Calculated properties

## Cu<sub>2</sub>HfS<sub>3</sub> (copper hafnium sulfide) (C2/m, #12)
r2SCAN results
mean Bader basin volume (Cu): 13.3 Å³
mean Bader basin volume (Hf): 12.3 Å³
mean Bader basin volume (S): 24.3 Å³

## La-Y-Sc compound La<sub>5</sub>Y<sub>5</sub>Sc<sub>2</sub> (C2/m, #12)
r2SCAN results
states at the Fermi level per eV per atom of its element (La 5d): 1.01
states at the Fermi level per eV per atom of its element (La 4f): 0.11
states at the Fermi level per eV per atom of its element (Y 4d): 0.86
states at the Fermi level per eV per atom of its element (Sc 3d): 0.84